1. strained Si(001)-2x1:Cl (−3.0% in-plane, negative for compression), reaction H2(g) + Cl* → H* + HCl(g) (exchange with a surface group; the two bonds swap partners) at a surface Si atom, 2.22 nm² supercell: r²SCAN+rVV10 d(H-Si) of the new bond, product 1.49 Å
2. chlorine-passivated Si₀.₅Ge₀.₅(100)-(2×1) surface with a single Cl on every dimer atom, reaction Cl* + Ge2H6 → H* + GeH2(GeH3)Cl, surface cell area 1.22 nm²: r²SCAN+rVV10 (remark: one random arrangement of the alloy) d(H–Si) of the new bond in the product 1.49 Å